| formula | symmetry | functional | formation energy [eV/atom] |
|---|---|---|---|
| Cr₃Ir₅ | Cmmm | r2SCAN | -0.25 |